AlTiN2 (P4/mmm) / r²SCAN / electronic density of states at the Fermi level N(EF): 0.25 per eV per atom
Ba4Bi2S (I4/mmm) / r2SCAN+rVV10 / pressure derivative of the band gap: -36.6 meV/GPa / computed band-gap deformation potential dE_g/d ln V: 1.10 eV / hydrostatic bulk modulus: 30.0 GPa